gaseous Sb(vinyl)3⁺, doublet, rearranged, cation of: trivinylantimony
functional: ωB97X-D3(BJ)
shortest Sb-C distance: 2.080 Å

gaseous SbMe2Ph
functional: PBE0-D3(BJ)
shortest Sb-C distance (centre to ligand): 2.150 Å
longest Sb-C distance (centre to ligand): 2.155 Å
intrinsic atomic orbital charge on the central Sb: 0.74 e
Bader charge on the central Sb: 1.10 e